Calculated properties

[harmonic transition-state theory on rev-vdW-DF2] SiC_ad → Cad + Si_ad on Al/Rh-terminated RhAl(110) (remark: this method missed its lab check on barriers; the saddle has no imaginary mode on a rigid slab): log10 of the forward rate constant in s⁻¹ (200 °C) = 4.8, log10 of the forward rate constant in s⁻¹ (300 °C) = 6.2, log10 of the forward rate constant in s⁻¹ (400 °C) = 7.2, log10 of the backward rate constant in s⁻¹ (300 °C, per site at unit coverages) = 9.1